First-principles data

1. SiO2 on 4H-SiC(0001) and (000-1) (model 4), C atom (bonded to 1 N at 1.52 Å and 3 Si at 1.96 to 1.99 Å; bonded to the added N; 1.3 Å into the 4H-SiC from the interface at the Si face (0001) of 4H-SiC) at a C dangling bond (backed by three C, a C on a Si site of the top layer) with N in place of the C (charge +1; spin moment 1 μB; 1.1 Å into the 4H-SiC from the interface at the Si face (0001) of 4H-SiC) in a stack: HSE06 (remark: one small model of the interface) ground-state IAO charge of C -0.65 e